F as an interstitial at the interface of NiSi2(111) on Si(111), type A, 1.95×10¹⁴ per cm²; r²SCAN (remark: another sort of site lies lower; a nearly equal site gives another shift; a lone dopant may differ; an idealized interface; this method failed its lab check); segregation energy from bulk Si: -0.42 eV; interface segregation energy with respect to a bulk-like site in NiSi2: -1.73 eV; dopant energy difference (NiSi2 interior minus Si interior): 1.31 eV; change in electron barrier height upon doping: 0.01 eV
ZrVSi deposited on InAlAs2 (110); r²SCAN with HSE06 band edges (remark: this method failed its lab check); n-type barrier height: 0.54 eV; p-type barrier height: 0.82 eV
iron (110)/lithium metasilicate (100) (lithium metasilicate structure) interface; r²SCAN+rVV10 (remark: this method failed a lab check: a work of adhesion's change between two substrates); W_sep: 0.71 J/m²; work of adhesion (lesser of the work of separation and twice the metal surface energy): 0.71 J/m²; contact angle (CA): 139 deg
P-3m1 Ni2In3(01-11) on I4/mmm La2BiO2(103); r²SCAN+rVV10; W_sep: 1.04 J/m²; shortest film–substrate distance: 1.98 angstrom; Φ(Ni2In3) − Φ(La2BiO2): 0.73 eV
Sn4As3 on AlN(0001); r²SCAN; specific interfacial energy: 1.53 J/m²
Ge7Sn/GexSi1−xO2 (x = 0.7) interface; r²SCAN (remark: a learned potential made the glass; this method failed its lab check); density of the dielectric: 3.104 g/cm3; insulator ε∞: 2.358
Y_Ti substitutional defect at the Si(111)/C49-TiSi2(131) interface, 1.3·10¹⁴ at./cm²; r²SCAN (remark: an idealized interface; this method failed its lab check); difference in dopant formation energy, interface minus bulk C49-TiSi2: -1.64 eV; change in electron barrier height upon doping: -0.10 eV
β-(InxGa1−x)2O3 (x = 0.125)/β-Al0.25In0.5Ga1.25O3 heterojunction, strained to β-Ga2O3 (010); a dielectric-dependent hybrid with spin–orbit coupling (remark: this method failed a lab check: barrier for holes); valence band step from β-Al0.25In0.5Ga1.25O3 to β-In0.25Ga1.75O3: -0.170 eV
rhombohedral SnSb2Te4 (0001)/cubic cesium tellurium chloride (111) interface; r²SCAN+rVV10; W_sep: 0.20 J/m²; shortest film–substrate distance: 3.79 angstrom; dipole potential step across the interface: 0.25 eV
platinum ditelluride deposited on 4H-SiC (000-1); r²SCAN; specific interfacial energy: 0.86 J/m²
nickel disilicide deposited on aluminum arsenide (001); r²SCAN with HSE06 band edges (remark: this method failed a lab check: a barrier's change between two contacts on one III–V crystal; this method failed a lab check: a barrier's change between two nitrides or other such compounds on Si or Ge); n-type barrier height: 1.02 eV; p-type barrier height: 0.97 eV
silver (001)/yttrium tantalate (−111) (M′-fergusonite structure) interface; r²SCAN+rVV10 with HSE06 band edges; n-type barrier height: 1.69 eV
vanadium monoboride deposited on AlGaN2 (000-1); r²SCAN with HSE06 band edges (remark: this method failed its lab check); n-type barrier height: 1.21 eV; p-type barrier height: 2.97 eV
TiAl(101) on SnO2(110) (rutile structure); r²SCAN+rVV10 with HSE06 band edges; n-type barrier height: -0.55 eV
Hg0.4375Zn0.5625S0.5Se0.5/ZnxCd1−xSe (x = 0.8125) heterojunction, strained to Zn0.8125Cd0.1875Se (001); HSE06 with spin–orbit coupling; conduction band step from Hg0.4375Zn0.5625S0.5Se0.5 to Zn0.8125Cd0.1875Se: 0.746 eV; valence band step from Zn0.8125Cd0.1875Se to Hg0.4375Zn0.5625S0.5Se0.5: -0.002 eV; computed Eg(Hg0.4375Zn0.5625S0.5Se0.5): 1.326 eV; computed Eg(Zn0.8125Cd0.1875Se): 2.071 eV
amorphous Mg2Sc2O5 on 4H-SiC; dielectric-dependent PBE0 (remark: a learned potential made the glass); computed Eg (insulator): 5.771 eV